Q: What does r²SCAN+rVV10 give for Ge₂AsS₂ in C2/m, monoclinic?
A: The Drude plasma energy ħΩ_p is 2.45 eV, the root mean square (RMS) electron velocity on the Fermi surface is 5.50 ×10⁵ m/s, the ρλ is 45.6 ×10⁻¹⁶ Ω m², the plasma frequency along the direction where it is lowest is 0.45 eV, the maximum Drude plasma frequency is 3.35 eV and the best-axis ρλ is 24.8 ×10⁻¹⁶ Ω m².

Q: What does DFT (r2SCAN) give for SrNiPN in P4/nmm?
A: The Drude plasma energy ħΩ_p is 3.65 eV, the root mean square (RMS) electron velocity on the Fermi surface is 4.42 ×10⁵ m/s, the ρλ is 16.6 ×10⁻¹⁶ Ω m², the plasma frequency along the direction where it is lowest is 1.75 eV, the maximum Drude plasma frequency is 4.29 eV and the best-axis ρλ is 12.0 ×10⁻¹⁶ Ω m².